DFT results

Q: What does r2SCAN give for orthorhombic Hf₃Cu₄Si₄(100) (Immm, no. 71) (Hf₃Cu₄Si₄ termination above Hf₃Cu₄Si₄)?
A: The surface energy γ is 2.0 J m⁻².

Task: estimate the r2SCAN result for orthorhombic SrRh₂Ga₂(001) (Fddd, no. 70) (Rh termination above SrGa₂).
Answer: work function φ 3.4 eV

Task: estimate the r2SCAN result for the (011) surface of CuMg2(PO4)2 (P-1) (ending in Mg over O, from the bulk band edges).
Answer: E_vac − E_CBM 5.0 eV

Q: What does r2SCAN give for the (10-11) surface of YbNi5 (P6/mmm) (ending in half a plane of Ni over YbNi2)?
A: The work function φ is 3.9 eV.